Task: estimate the GGA-PBEsol result for La-substituted polar orthorhombic Hf0.5Zr0.5O2 with La on 6.25% of cation sites and 1.56% of the O sites vacant to compensate it ((111) film at -2% biaxial strain, one quasi-random Hf15Zr15La2O63 cell, lowest unconstrained path found for polarization reversal in 32 formula units) (remark: not checked against measurements).
Answer: energy barrier to polarisation reversal, ΔE_b 43.6 meV per formula unit

Q: What does r2SCAN+rVV10 give for wurtzite AlN with Y on 16.7% of the cation sites ((0001) film at +2% biaxial strain, one quasi-random Al40Y8N48 cell, lowest unconstrained path found for polarization reversal in 48 formula units) (remark: not checked against measurements)?
A: The energy barrier to polarisation reversal, ΔE_b is 59.0 meV per formula unit.

Q: What does HSE06 on r2SCAN+rVV10 geometries give for wurtzite GaN with 25% Lu on the cation sublattice (stress-free, one quasi-random Ga36Lu12N48 cell, uniform polarization reversal through the layered hexagonal structure) (remark: not checked against measurements)?
A: The energy barrier to polarisation reversal, ΔE_b is 306.0 meV per formula unit.

Task: estimate the LDA result for wurtzite AlN with Gd on 8.33% of the cation sites ((0001) film at +3% biaxial strain, one quasi-random Al44Gd4N48 cell, uniform polarization reversal through the layered hexagonal structure) (remark: not checked against measurements).
Answer: energy barrier to polarisation reversal, ΔE_b 190.4 meV per formula unit and E_reversed − E_initial (dopants fixed in place) 0.6 meV per formula unit

Q: What does r²SCAN give for Ba-substituted polar orthorhombic HfO2 with Ba on 3.12% of cation sites and 1.56% of the O sites vacant to compensate it ((001) film at -3% biaxial strain, one quasi-random Hf31BaO63 cell, uniform polarization reversal through the tetragonal structure) (remark: not checked against measurements)?
A: The energy barrier to polarisation reversal, ΔE_b is 108.9 meV per formula unit, the E_reversed − E_initial (dopants fixed in place) is 64.0 meV per formula unit and the half of the polarisation reversal 2P_s along the c-axis is 55.5 μC/cm2.

Task: estimate the LDA result for Ca-substituted polar orthorhombic ZrO2 with Ca on 3.12% of cation sites and 1.56% of the O sites vacant to compensate it ((001) film at -3% biaxial strain, one quasi-random Zr31CaO63 cell, uniform polarization reversal with oxygen crossing the cation planes, through Pbcm) (remark: not checked against measurements).
Answer: energy barrier to polarisation reversal, ΔE_b 107.7 meV per formula unit, E_reversed − E_initial (dopants fixed in place) -0.2 meV per formula unit and half of the polarisation reversal 2P_s along the c-axis 65.5 μC/cm2

Task: estimate the r2SCAN+rVV10 result for polar Pca2₁ Hf0.5Zr0.5O2 with cation-site V and anion-site N fractions of 12.5% and 6.25% respectively (stress-free, one quasi-random Hf14Zr14V4O60N4 cell, lowest unconstrained path found for polarization reversal in 32 formula units) (remark: not checked against measurements).
Answer: energy barrier to polarisation reversal, ΔE_b 49.6 meV per formula unit

Task: estimate the HSE06 on r2SCAN+rVV10 geometries result for wurtzite Ga0.75Sc0.25N with 8.33% Gd on the cation sublattice (stress-free, one quasi-random Ga32Sc12Gd4N48 cell, lowest unconstrained path found for polarization reversal in 48 formula units) (remark: not checked against measurements).
Answer: energy barrier to polarisation reversal, ΔE_b 72.0 meV per formula unit